Computed values

Within PBEsol, a two-dimensional (2D) nanosheet of In₃Ga₃Se₂STe₃ (remark: doubtful) is found to have an ionization potential (IP) of 4.8 eV.

Bi substituting for Te (next to 3 Mo) in WMoTe4 [P-6m2] (25% Bi) was studied in PBE, where its calculated energy separation between the highest filled and lowest empty states equals 0.000 eV.

Zn substituting for Al (site 3 of 3) in InAlSe2 [Cm] (11.1% Zn) was studied in r²SCAN+D4, where its total magnetic moment per cell equals 1 μ_B and its highest spin magnetic moment among all atomic sites equals 0.079 μ_B.

Within PBEsol, Te substituting for Br in a sheet of AuBr (12.5% Te) is found to have a thickness excluding van der Waals radii of 4.168 Å, an average of the 2 shortest interatomic distances from the doping site of 2.540 Å and a ΔA_atom/A_atom of 1.748 %.

Within PBE+D3(BJ), MoTe₄Br [#2] (remark: doubtful) is found to have a harmonic average of the effective mass of holes over crystal directions of 0.581 mₑ.

Within PBE+D3(BJ), a two-dimensional (2D) nanosheet of MgGeBr₆ [#146] (2L) (remark: doubtful) is found to have a harmonic average of the effective mass of holes over crystal directions of 0.996 mₑ.

Within PBEsol, Ge-site Al (site 3 of 11) in Ge₁₁Si [#1] (1-in-22 replacement) (remark: doubtful) is found to have a substitution energy E_sub of 0.4 eV.

Within r2SCAN, the neutral O vacancy (next to 1 O, 2 Si and 1 Sn) in ordered Sn₀.₂₅Ge₀.₂₅Si₀.₅O₂ [#65] (24-atom host supercell, chemical potentials taken from the elemental phases) is found to have an E_f of 4.1 eV.